First-principles data

tetragonal ordered CdTe0.5S0.5 in P4/mmm was studied in PET-OMat-S (machine-learned potential), where its formation energy per atom equals -0.31 eV/atom.
Within MACE-MPA-0+D3(BJ) (machine-learned potential), monoclinic ordered In0.75Ga0.25Sb in Pm is found to have a cell volume per atom of 33.1 Å3/atom.
Within PBEsol, monoclinic InAl2N3 in Cc (+1.5% biaxial strain in the (010) plane, other dimensions held) is found to have a mean nearest-neighbour (NN) spacing of 1.945 angstrom, a d_min(N–first shell) of 1.885 angstrom and a distance from N to its farthest first-shell neighbor of 2.190 angstrom.
Within PBEsol, TlGaTeSe in P4/mbm is found to have a directional harmonic mean hole mass ⟨1/mh*⟩⁻¹ of 0.431 m₀ and a ΔE relative to the Ima2 configuration of -4.872 meV/atom.
rhombohedral TlBiSe2 in R-3m was studied in HSE06@PBE, where its calculated lowest direct band-gap energy E_dir equals 0.521 eV.
Within PBE, Hg3Cd3STe5 in Pmmm is found to have a density of 8.069 g/cm3, a mean nearest-neighbour (NN) spacing of 2.946 angstrom, a lattice parameter a of 4.203 angstrom, a unit-cell parameter b of 6.133 angstrom, a c of 12.85 angstrom and a mean Hg-site bond distance (CN = 6) of 3.023 angstrom.
monoclinic GeSi5 in P2/m was studied in PBE, where its electron band mass equals 0.27 m₀.
Within LDA, triclinic NaH2As3O9 in P-1 (+1% biaxial strain in the (001) plane, other dimensions held) is found to have a calculated lowest direct band-gap energy E_dir of 2.583 eV.
Within r2SCAN+D3(BJ), orthorhombic CdSSe4 in Pmn21 (+1.6% uniaxial strain along [100], other dimensions held) is found to have a calculated lowest direct band-gap energy E_dir of 0.869 eV.
Within PBE, spinel CdCr2S4 in Fd-3m (+0.75% biaxial strain in the (001) plane) is found to have an electron band mass of 0.24 m₀.
Within PBEsol, niccolite (NiAs) (on the lattice of MnAs) is found to have a density of states within about 0.2 eV of the Fermi energy of 0.563 states/eV per atom, a mean Fermi velocity ⟨vF⟩ of 5.698 10⁵ m/s and a highest spin moment of any atom of 0.000 μ_B.
tetragonal ordered BaSe0.5S0.5 in P4/mmm (+2.4% biaxial strain in the (001) plane) was studied in PBEsol, where its cell volume per atom equals 35.1 Å3/atom.
orthorhombic WMn in Cmmm was studied in r2SCAN (remark: doubtful: it includes the strain energy of another functional's geometry), where its formation energy per atom equals 0.25 eV/atom.
tetragonal SrSnRhO4 in I4mm was studied in PBE (remark: doubtful: it includes the strain energy of another functional's geometry), where its formation energy per atom equals -1.34 eV/atom.
Within optB88-vdW, orthorhombic RuIrCo in Imm2 (-2.4% uniaxial strain along [001]) is found to have a net spin moment of 0.19 μB/atom.
Within PBE, In2AlN3 in P3m1 (remark: doubtful: the gap is so narrow that the bands may be crossed or inverted) is found to have a calculated lowest direct band-gap energy E_dir of 0.091 eV.
Within r2SCAN, an ultrathin sheet of WSe2 (-0.5% biaxial strain in its plane) is found to have a lowest zone-center optical phonon frequency (negative if imaginary) of 173.9 cm⁻¹.
rhombohedral ScAlO3 in R32 (R3 order with 29% unlike pairs) was studied in SevenNet-0 (machine-learned potential), where its formation energy per atom equals -3.25 eV/atom.
rhombohedral ordered Sc0.5Al0.5N in R-3m (+1% biaxial strain in the (11-20) plane) was studied in TPSS (remark: doubtful), where its electron band mass equals 0.37 m₀.
Within revPBE, cubic ScS in Fm-3m (on the lattice of SmS) is found to have a calculated bandgap of 0.00 eV.
orthorhombic TaW4Ti3 in Cmmm was studied in PW91, where its formation energy per atom equals 0.00 eV/atom.
AuInSTe in I212121 was studied in PBE (remark: doubtful: it includes the strain energy of another functional's geometry), where its formation energy per atom equals -0.21 eV/atom.
Within PBEsol, trigonal WSiC2 in P3m1 (+0.5% biaxial strain in the (0001) plane) is found to have a calculated bandgap of 0.00 eV.
HgZnSSe in R3m (-2.4% uniaxial strain along [0001]) was studied in PBEsol, where its cell volume per atom equals 23.6 Å3/atom.